DFT results

According to MACE-MPA-0 (machine-learned potential), TaNb3C2N2 [Pmm2] (-2.25% biaxial strain in the (100) plane) has a volume of 10.8 Å³/atom.

At the PBE+D3(BJ) level, monoclinic ordered InSe<sub>0.5</sub>S<sub>0.5</sub> [No. 11] shows a bulk modulus of 33 GPa.

At the SCAN level, tetragonal NbLaSn<sub>2</sub>O<sub>6</sub> [No. 123] (remark: doubtful: the gap is so narrow that the bands may be crossed or inverted) shows a theoretical smallest direct gap of 0.040 eV.

According to SevenNet-l3i5 (machine-learned potential), CdZnSe2 [R3m] (+3% biaxial strain in the (0001) plane) has a volume of 27.7 Å³/atom.